Computed values

1. rhombohedral BiMn2ScO6 [R3], -2.4% biaxial strain in the (0001) plane, other dimensions held: DFT (LDA) magnetic moment 0.80 μB per atom